Computed values

tetragonal Sb$_2$O$_2$Se (I4/mmm, No. 139) / DFT (r2SCAN) (remark: without LO-TO splitting) / top optical phonon: 420 cm-1
monoclinic ordered Ta$_{0.5}$Nb$_{0.5}$AsP (Cm, No. 8) / PET-OMAD-S (machine-learned potential) / bulk modulus: 141 GPa
tetragonal intermetallic ZrTiZnIn (P4mm, No. 99) / hybrid DFT (HSE06) / calculated band gap: 0.00 eV
tetragonal intermetallic NbCo$_3$Al$_2$ (P4/mmm, No. 123) / SevenNet-0 (machine-learned potential) / bulk modulus: 197 GPa
cubic LiSbF$_6$ (lithium hexafluoroantimonate) (Fm$\bar{3}$m, No. 225) / DFT-PBEsol / mean electron mass: 1.02 m_e
rhombohedral ordered Na$_{0.8}$K$_{0.2}$H (R$\bar{3}$m, No. 166) / DFT (LDA) / volume: 13.9 Å³/atom
Cs4Sn3PbSb4 (P3m1) / DFT-PBEsol / transverse speed of sound in a polycrystal: 1.467 km/s / elastic Debye temperature: 141.9 K
tetragonal Hf$_3$Si$_2$ (hafnium silicide) (P4/mbm, No. 127), (001) in-plane biaxial strain of -1% / vdW-DF-cx / volume: 17.5 Å³/atom
NiCoO2 (R-3m) / rigid-ion Morse (force field) (remark: without LO-TO splitting) / top optical phonon: 815 cm-1
cubic intermetallic ScYIr$_4$ (F$\bar{4}$3m, No. 216) / DFT-PBEsol / lowest optical phonon at the zone centre (negative if imaginary): 24.12 cm⁻¹ / electron-phonon coupling constant λ: 0.428 / electrons' mean free path at 300 K: 3.262 nm
tetragonal ordered Zn$_{0.8}$Hg$_{0.2}$O (I4/m, No. 87) / DFT-PBEsol / volume: 10.7 Å³/atom
orthorhombic Ga$_2$AlP$_2$N (Imm2, No. 44) / BEEF-vdW / volume: 17.2 Å³/atom
Ti2ZnAl3 (R-3m) / PET-OMat-S (machine-learned potential) (remark: without LO-TO splitting) / top optical phonon: 520 cm-1
tetragonal intermetallic Rh$_4$TiAl$_5$ (P4/mmm, No. 123), at the lattice parameters of Rh$_4$CuAl$_5$ / rev-vdW-DF2 / calculated band gap: 0.00 eV
tetragonal intermetallic PtAg$_8$ (I4/mmm, No. 139) / MACE-MPA-0 (machine-learned potential) / volume: 17.6 Å³/atom
cubic intermetallic VW (Pm$\bar{3}$m, No. 221) / DFT-PBEsol / volume: 14.2 Å³/atom